Computed values

## grain-boundary diffusion of Ta along the (11-23)[1-100] symmetric tilt boundary of hcp Ru
DFT-PBEsol results
remark: the same calculation in r2SCAN missed its lab check; may depend on the cell's width
tantalum interstitial or interstitialcy migration barrier in the [1-100] direction: 1.62 eV
tantalum interstitial or interstitialcy migration barrier in the [11-2-2] direction: 1.62 eV